[harmonic transition-state theory on RPBE//rev-vdW-DF2] the reaction H2O* + I* → HI* + OH* on Ru(0001): log10 k_fwd (s⁻¹ per site, unit coverages) at 200 °C = -7.6, log10 k_fwd (s⁻¹ per site, unit coverages) at 300 °C = -4.2, log10 k_fwd (s⁻¹ per site, unit coverages) at 400 °C = -1.8, log10 of the reverse rate constant in s⁻¹ at 300 °C, per site at unit coverages = 11.9
[harmonic transition-state theory on r2SCAN+rVV10//rev-vdW-DF2] *CH3CH2CH2C → *CH3CH2CHC + *H over Rh(211) (remark: the same calculation in rev-vdW-DF2 missed its lab check on barriers; the slab's lower magnetic state isn't used): log₁₀ of the forward rate constant k_f (s⁻¹) at 200 °C = 7.5, log₁₀ of the forward rate constant k_f (s⁻¹) at 300 °C = 8.4, log₁₀ of the forward rate constant k_f (s⁻¹) at 400 °C = 9.1, log10 of the reverse rate constant in s⁻¹ at 300 °C, per site at unit coverages = 5.8
[harmonic transition-state theory on rev-vdW-DF2] the reaction SiH3SiHSiH3* → SiH3SiH* + SiH3* on Si-terminated ZrSi2(021) (axes c < a < b) (remark: this method missed its lab check on barriers; an earlier saddle may be higher): log₁₀ of the forward rate constant k_f (s⁻¹) at 200 °C = 8.3, log₁₀ of the forward rate constant k_f (s⁻¹) at 300 °C = 9.1, log₁₀ of the forward rate constant k_f (s⁻¹) at 400 °C = 9.6
[harmonic transition-state theory on RPBE//rev-vdW-DF2] reaction Al(N(CH3)2)(Cp)* → Al(N(CH3)2)* + (Cp)* on Al-terminated Al3Ti(110) (remark: the saddle has no imaginary mode on a rigid slab): log₁₀ of the forward rate constant k_f (s⁻¹) at 200 °C = 4.0, log₁₀ of the forward rate constant k_f (s⁻¹) at 300 °C = 5.6, log₁₀ of the forward rate constant k_f (s⁻¹) at 400 °C = 6.8, log10 of the reverse rate constant in s⁻¹ at 300 °C, per site at unit coverages = 10.9